compound  symmetry  case  functional  remark  result
the gas-phase dissociative ionization e⁻ + Al(NH3) → Al⁺ + NH3 + 2 e⁻  -  -  r²SCAN-D4//ωB97X-D3(BJ)  not checked against measurements; a structure keeps a stray imaginary mode  thermochemical threshold Eth(0 K) 6.72 eV
NMe3 adsorbed on W(110), with half a layer of O in threefold hollows (2×1)  -  coverage 0.88 × 10¹⁴ cm⁻², molecular state  r²SCAN+rVV10  not checked against measurements  adsorbate binding energy Eb (more negative = stronger binding) -1.01 eV
(011̄2) surface of InF₃  -  reaction InI* + 2 F* → In vacancy + InF2I(g) at a top In atom (originally bonded to 6 F), cell area 1.17 nm²  rev-vdW-DF2//r²SCAN+rVV10  not checked against measurements  etch product desorption energy 3.93 eV
sublimation 1/2 Ga2(C6H14NO)2(Me)4(s) → GaC8H20NO(g) (C6H14NO has SMILES CNCC(C)(C)C[O-])  -  molecular crystal, space group P21/c, Z = 2 in the primitive cell, hypothetical structure based on the Al analogue  r²SCAN+rVV10//rev-vdW-DF2  the same calculation in rev-vdW-DF2 missed its lab check on differences between like compounds  electronic energy change on sublimation (no vibrational terms) 114.6 kJ/mol; subl. enthalpy (298 K, ΔE_static − 2RT approximation) 109.7 kJ/mol
N₂ on a hydroxylated hexagonal La₂O₃(0001) slab with 10.0 surface OH per nm²  -  coverage 0.83 × 10¹⁴ cm⁻², molecular state  rev-vdW-DF2//r²SCAN+rVV10  not checked against measurements; one of several forms of this termination; the surface is metastable, as it has a lower form  adsorbate binding energy Eb (more negative = stronger binding) -0.15 eV
clean NiSi(010) (Pnma setting, b the shortest axis)  -  C atom (in C3NiO3; bonded to O and Ni, and to Ni of the surface) of reacted Ni(CO)4 (split into C3NiO3 (on Ni and Si) and CO (on Ni)), surface coverage 0.89 nm⁻²  r²SCAN ΔSCF on r²SCAN+rVV10 geometries  its lab check passed, but had no case like this; the thin slab distorts; the surface is metastable, as it has a lower form; other products may be lower  C 1s binding energy (referenced to the Fermi level, calibrated to one measured line) 286.08 eV
the reaction AlH3Cl* → AlH3* + Cl* on Al/Ir-terminated IrAl(110)  -  -  r²SCAN+rVV10//rev-vdW-DF2  this method puts whole depositions too far uphill; a bond is so stretched that an adsorbate may be little more than its pieces  reaction energy E_rxn, non-interacting separate adsorbates 0.38 eV
N-doped stepped Rh(211) (one dopant atom on the Rh site 4.5 Å below the surface)  -  N moves off-site on relaxation  RPBE on rescaled rev-vdW-DF2 geometries  the same calculation in rev-vdW-DF2 missed its lab check on pure metals  substitution energy of N for Rh (N referenced to gas-phase NH₃ minus 3/2 H₂, Rh to solid Rh) 3.71 eV
a-Al₂O₃ with W(110) top and bottom electrodes  -  Al atom (bonded to 5 O at 1.79 to 1.99 Å; 3.9 Å into the amorphous Al2O3 from the electrode's outer plane) in a stack  PBEsol ΔSCF on r²SCAN geometries  atoms' shifts narrowly missed their lab check; one small model of the interface; the stack has a lower, rebuilt form; the shift's zero is unsure by a few tenths of an eV; the frozen core made Al's shifts 12% off in test molecules  Al 2p core-electron binding energy shift (ΔCEBE), zeroed at the mean for amorphous Al₂O₃ lying 3 to 5.5 Å from the metal -0.30 eV; initial-state term of ΔEB(Al 2p) relative to the mean EB at 3–5.5 Å from the metal in the a-Al₂O₃ -0.36 eV; Al 2p binding-energy shift due to final-state effects (reference: average line in amorphous Al₂O₃, 3 to 5.5 Å from the metal) 0.06 eV
the reaction cyclo[C(CH2CH3)CH2CH2CH2CH]* → cyclo[C(CH2CH3)CH2CH2CHCH]* + H* on Si-terminated IrSi(011) (axes b < a < c)  -  -  RPBE//rev-vdW-DF2  -  energy of the activated complex relative to the reactant in the gas phase 0.93 eV
Cu-doped Al Σ5 (310)[001] symmetric tilt grain boundary (fcc)  -  solute coverage of one atom per 1.01 nm²  r2SCAN  this method missed its lab check  solute segregation energy to the lowest-energy site from a substitutional site in bulk Al (negative if bound) -0.45 eV
Si dangling bond with mixed back-bonding (two C, one N) near nitrided-SiO₂-covered 4H-SiC(112̄0)  -  0.6 Å into the 4H-SiC from interface 1, total charge 0, reaction: Si• + HF → Si-F + H  r²SCAN+rVV10 + transition-state theory with a kT/h prefactor  one path at one site in one model; not checked against measurements  common logarithm of the forward rate coefficient in s⁻¹, with zero-point correction, at 125 °C 6.0; common logarithm of the forward rate coefficient in s⁻¹, with zero-point correction, at 400 °C 9.0
molybdenum adatom on niobium (100)  -  -  r²SCAN+rVV10  -  minimum adatom–Nb distance at the TS of the lowest-barrier hop 2.41 angstrom; height above the topmost atom of the clean surface at the saddle point of the lowest-barrier hop 1.16 angstrom; Bader charge in the transition state (TS) of the easiest hop -0.72 e; abs(ms) of the adatom from Hirshfeld partitioning, saddle point of the lowest-barrier hop 0.00 μ_B
amorphous In-Ga-Zn oxide (In:Ga:Zn = 4:1:1)  -  Ga atom (bonded to 5 O at 1.85 to 2.05 Å), defect-free, quenched sample 4  r²SCAN with semicore states  such values missed their lab check; a learned potential made the glass; the sign means little, as η is near 1  C_Q (e²qQ/h) of ⁷¹Ga 15.8 MHz
ferroelectric orthorhombic HfO₂  -  Pᵢ migration, path: the lowest for long-range travel along one line, charge -1  r2SCAN  not checked against measurements  barrier height for migration 0.71 eV
tetragonal Mo₂N  I4₁/amd, #141  free-standing wire, 0.46 nm across and running along [100],, 6 atoms per unit cell, composition Mo₄N₂  r2SCAN  magnetic here, unlike the bulk, perhaps spuriously; another spin state competes  DOS at EF 0.500 states/(eV atom)